[RPBE] TiGeS2Se2, ultrathin sheet (remark: doubtful: the cell and its end members may not have kept one structure): mixing energy relative to isostructural TiSSe and GeSSe sheets = 2.045 meV/atom